First-principles data

Calculations on Li3AlSiO5 [Pna21, no. 33] with r²SCAN yield an electron effective mass mn* (density of states) of 0.54 m_0, a CB effective density of states at 300 K of 1e+19 cm⁻³, an E_CB2 − E_CB1 of 0.38 eV, a hole mass of 7.6 m_0, a valence band DOS mass of 11 m_0 and an effective valence band density of states (300 K) of 9.5e+20 cm⁻³. With r²SCAN, we obtain for ScAuZnIn [F-43m, no. 216] an electron occupation of the 5s subshell per indium atom of 1.3, an EF-referenced center of mass of the occupied In 5s partial DOS of -6.81 eV, an electron occupation of the 5p subshell per indium atom of 3.0 and an EF-referenced center of mass of the occupied In 5p partial DOS of -3.69 eV.